CrVTe4 (C2/m) was studied in r²SCAN+rVV10, where its E_exfol equals 25.7 meV/Å², its exfoliation energy per atom equals 106 meV atom⁻¹, its monolayer density of states at the Fermi level equals 0.41 per eV per atom, its monolayer WF equals 5.24 eV and its net magnetic moment of the monolayer equals 3.72 μB per formula unit.

A neutral O vacancy in geikielite (MgTiO3) (R-3) (O-rich) was studied in r2SCAN, where its defect formation energy (no ionic relaxation) equals 6.57 eV and its change in net magnetisation equals 0.0 μ_B.

Within r2SCAN, the (001) surface of SrMgP3O2N5 (P21/c) (ending in P over 2 N, from the bulk band edges) is found to have an electron affinity (EA) of 0.92 eV.

Within r2SCAN, the (010) facet of Ag2GeO3 (silver metagermanate) (P2_12_12_1, #19) (terminated by O over O and AgGe) is found to have a surface formation energy of 0.86 J m-2.